Compound & Space group & System & Functional & Remark & Theoretical bandgap energy [eV] \\
\hline
tetragonal tribarium silicate & I4/mcm & - & SG4 & - & 3.5 \\
Cu2MnZrS4 & Fmm2 & - & HSE06 hybrid DFT & - & 2.4 \\
monoclinic AgAl$_{3}$ & P2/c & - & HISS & - & 0.0 \\
monoclinic SnPt$_{2}$S$_{2}$Se$_{4}$ & C2/m & - & DFT-LDA & - & 0.4 \\
bcc TeF6 & Im-3m & - & HSE06+D3 & doubtful: two programs disagree under rev-vdW-DF2 & 7.4 \\
monoclinic HfTiNi$_{2}$Si$_{8}$ & P2/m & - & DFT (PBEsol) & - & 0.0 \\
monoclinic Tl$_{2}$BaSn$_{2}$Te$_{4}$ & C2/m & ε_[010] = +3%, uniaxial & r2SCAN meta-GGA & - & 0.7 \\
tetragonal KHI$_{2}$ & I4/mcm & - & HSE06 hybrid DFT & - & 4.8 \\
cubic LiLaPtSn & F$\bar{4}$3m & - & sX-LDA & - & 0.3 \\
W4Rh & I4/m & on the lattice of W4Ag & HSE06 hybrid DFT & - & 0.0 \\
monoclinic NaAlSnTe$_{2}$Se$_{2}$ & C2 & - & DFT-LDA & - & 1.3 \\
tetragonal MgCd$_{4}$Te$_{5}$ & I$\bar{4}$m2 & -2% (001) biaxial strain & r2SCANh & - & 2.0 \\